Computed values

PBEsol on HSE06 geometries predicts that the H-vacancy pair (H_i–v_Sr) in tetragonal strontium titanate (charge 0, spin 1/2, about C1 symmetry, nucleus: O with 2 Ti at 1.88 to 1.98 Å and 3 Sr at 2.61 to 2.78 Å, 2.77 Å from the atom with the most spin) (remark: this charge is never the stable one; some of the distortion may be the host's own; the sign means little, as η is near 1) has a nuclear quadrupole coupling constant of ¹⁷O of -0.87 MHz.
rev-vdW-DF2 gives the decomposition of the AlH adsorbate to Al and H adatoms on iridium (111) (remark: this method puts whole depositions too far uphill) a reaction energy E_rxn, non-interacting separate adsorbates of -0.03 eV.